Calculated properties

ωB97X-D3(BJ) gives gaseous Nb(OEt)⁻ (quartet, anion of: ethoxoniobium) an interatomic distance d(Nb-O) of 1.950 angstrom.
B2GP-PLYP-D3(BJ)//ωB97X-D3(BJ) gives the gas-phase dissociative electron attachment e⁻ + SbHF → SbH + F⁻ (remark: not checked against measurements) a thermochemical threshold Eth(0 K) of 0.82 eV.
r2SCAN+rVV10 gives the reaction P=O + HF → P(F)-OH of one molecule with one P=O bond in phosphosilicate glass (PSG) with P:Si = 1:8 (Si32P4O74 model) (at one 1.45 Å bond picked for a low product, with the attacked P bonded to 4 O, and the double bond's O to 1 P) (remark: not checked against measurements; the glass is a bond-switching model) a ΔE(free molecule + empty glass → pre-reaction complex) of -0.73 eV.
ωB97X-D3(BJ) gives gaseous InMe(NEtMe)⁺ (singlet, cation of: (ethylmethylamido)(methyl)indium) a distance from central In to ligand C of 2.071 angstrom, an interatomic distance d(In-N) of 1.934 angstrom and a ∠C–In–N of 178 degrees.
PBEsol gives wurtzite AlN co-doped with Mg (25% of cation sites) and Ta (12.5% of cation sites) (zero external stress, random alloy modelled by one Al30Mg12Ta6N48 SQS) (remark: not checked against measurements) a cell length a of 3.226 angstrom and a c lattice parameter of 5.053 angstrom.
r2SCAN predicts that interstitial tungsten diffusion in wurtzite GaN (#186) (path: the lowest for long-range travel within one plane, charge +2) (remark: a rival form or path lies close; the supercell may bias an open shell's anisotropy; not checked against measurements) has a minimum eigenvalue of ΔPij = Pij(saddle) − ⟨Pij(ground state)⟩, averaged over orientations, P being the elastic dipole tensor (positive for expansion) of -10.1 eV, an intermediate principal value of the saddle-point elastic dipole tensor relative to the orientation-averaged ground state (positive = expansive) of 3.3 eV and a highest principal value of the activation elastic dipole tensor (saddle point minus orientation-averaged ground state, positive for expansion) of 8.7 eV.
scalar-relativistic r2SCAN gives an isolated neutral Fe–Hf atom pair (minimum-energy electronic state among those found) a HOMO eigenvalue at an interatomic distance of 0.3 Å of -6.15 eV, a HOMO eigenvalue at an interatomic distance of 0.35 Å of -5.56 eV, a HOMO eigenvalue at an interatomic distance of 0.4 Å of -5.03 eV, a HOMO eigenvalue at an interatomic distance of 0.45 Å of -4.40 eV, a HOMO eigenvalue at an interatomic distance of 0.5 Å of -3.91 eV and a HOMO eigenvalue at an interatomic distance of 0.6 Å of -3.36 eV.
r2SCAN-D4//ωB97X-D3(BJ) predicts that the dissociative (e,2e) reaction of gas-phase MoO2ClBr leading to neutral MoO2Cl and the Br⁺ ion (remark: not checked against measurements) has a thermochemical threshold Eth(0 K) of 15.60 eV.